Computed values

NaSrBiO4(210) slab in P4122 by r2SCAN meta-GGA => surface energy γ 0.79 J m-2
Pr2Co2Al in Immm by r2SCAN meta-GGA => bulk modulus B0 70 GPa
La2AlSe5 in Cm by r2SCAN+rVV10 => mean atomic volume 27.1 Å³ per atom
SrNi5Si3 in Cmcm by r2SCAN meta-GGA => modulus of elasticity in shear 70 GPa, Young's modulus E 181 GPa
Pm3Yb3TlPbN2 in R-3m by r2SCAN+rVV10 => bulk modulus B0 79 GPa
Cu4GeO4 in P4/mmm by r2SCAN meta-GGA => mean atomic volume 13.1 Å³ per atom
Co3Cu5 in R-3m, double counting: fixed, bands: pbesol, kelvin: 600 by PBEsol+DMFT at 600 K with a fixed double counting => DMFT magnetic-ion character of the band-edge states (lesser of the two edge values, 0 if there is no gap or a broad band defines it) 0.00 %
PdSnGe in P3m1 by r2SCAN meta-GGA => mass density 7.79 g/cm3, decomposition energy (negative if stable) 25 meV atom⁻¹, cohesive energy 4.06 eV/atom, DOS at EF 0.34 per eV per atom
Sc2S3 in R-3c by r2SCAN meta-GGA => bulk modulus B0 88 GPa
AgMn2AlTe4 in P-4m2 by r2SCAN+rVV10 => maximum magnetic moment on an individual atom 4.17 μB, Js 0.00 T, FM stabilisation energy against the most favourable competing order -383 meV per magnetic atom
Zr3Mo2Co2Si2 in P21 by r2SCAN meta-GGA => E_f -0.52 eV/atom
BaNi2O3 in I41/amd by r2SCAN+U => mean atomic volume 13.4 Å³ per atom